First-principles data

The reaction O-H* + HfCl4 → O-HfCl3* + HCl at a full inhibitor layer of aniline (bound by aniline + OH* → C6H6N* + H2O; 4.2 per nm²), less one molecule per cell, on amorphous HfO2 with 6.7 OH per nm² (1.19 nm² cell, gas at 10 Pa) was studied in transition-state theory on HSE06-D3(BJ)//r²SCAN+rVV10 (remark: not checked against measurements; from a constrained structure, not a true saddle; one patch of a glass that a learned potential made; the top may be a constrained point on the way into the layer; with estimated vibrations), where its log10 γ (γ = reaction probability per collision) at 250 °C equals -0.1.
Within transition-state theory on rev-vdW-DF2//r²SCAN+rVV10, the reaction O-H* + Hf(NEtMe)4 → O-Hf(NEtMe)3* + HNEtMe (Hf(NEtMe)4 = tetrakis(ethylmethylamido)hafnium) on Si(100)-(2×1) surface with one OH and one H per dimer and all OH groups aligned on one side of the row (surface cell area 1.18 nm², p = 10 Pa) (remark: this method missed its lab check on sticking probabilities; an upper limit; no saddle was found) is found to have a log10 γ (γ = reaction probability per collision) at 250 °C of 0.0.
Within transition-state theory on rev-vdW-DF2//r²SCAN+rVV10, the reaction [C4H10Si]H* + MoCl5 → [C4H10Si]MoCl4* + HCl at a full inhibitor layer of butylsilane (bound by SiH3(nBu) → SiC4H11* + ½ H2; 5.6 per nm²), less one molecule per cell, on bare TiN(100) (1.78 nm² cell, gas at 10 Pa) (remark: not checked against measurements; a lower path may exist; from a constrained structure, not a true saddle; other bonds change too; the true top may be higher; with estimated vibrations) is found to have a log10 γ (γ = reaction probability per collision) at 400 °C of -23.0.
Within transition-state theory on optB88-vdW//r²SCAN+rVV10, the reaction [C2H5O]* + Ru(PhEt)(Et-chd) → [C2H5O]Ru(PhEt)* + Et-chd (Ru(PhEt)(Et-chd) = (1-ethyl-1,4-cyclohexadiene)(ethylbenzene)ruthenium) at a full inhibitor layer of ethanol (bound by EtOH → C2H5O* + ½ H2; 5.7 per nm²) on bare Ru(0001) (1.57 nm² cell, gas at 10 Pa) (remark: not checked against measurements; from a constrained structure, not a true saddle; the products lie above the transition state; with estimated vibrations) is found to have a log10 γ (γ = reaction probability per collision) at 250 °C of -24.1.
Within transition-state theory on r²SCAN+rVV10, the reaction O-H* + Cu(dmap)2 → O-Cu(dmap)* + Hdmap (Cu(dmap)2 = bis(1-dimethylamino-2-propoxo)copper) on a-SiO₂ (4.1 OH/nm²) (surface cell area 1.45 nm², p = 10 Pa) (remark: this method missed its lab check on sticking probabilities; no saddle was found; one patch of a glass that a learned potential made; the slab has a lower form) is found to have a log10 γ (γ = reaction probability per collision) at 250 °C of 0.0.
The reaction MoOF3* + H2 → MoHOF2* + HF on amorphous MoO₃ with 4.1 OH per nm² (a model of molybdenum's native oxide) on which MoOF₄ has reacted with a surface O-H* to give O-MoOF₃* and HF (surface cell area 1.46 nm², p = 10 Pa) was studied in transition-state theory on rev-vdW-DF2//r²SCAN+rVV10 (remark: not checked against measurements; from a constrained structure, not a true saddle; one patch of a glass that a learned potential made; the precursor's own reaction is doubtful; with estimated vibrations), where its log10 γ (γ = reaction probability per collision) at 250 °C equals -14.7.
Within transition-state theory on r²SCAN+rVV10, the reaction Mo(CO)6 → Mo(CO)5* + CO* at a full inhibitor layer of trimethoxy(phenyl)silane (bound by SiPh(OMe)3 → SiC9H13O3* + ½ H2; 1.3 per nm²), less one molecule per cell, on bare W(110) (1.48 nm² cell, gas at 10 Pa) (remark: not checked against measurements; an upper limit; with estimated vibrations) is found to have a log10 γ (γ = reaction probability per collision) at 250 °C of 0.0.